HSE gives tetragonal CaPb4Se5 (I4/m) a computed E_gap of 1.44 eV. HSE gives orthorhombic ZrPtGe (Pnma) a computed E_gap of 0.00 eV.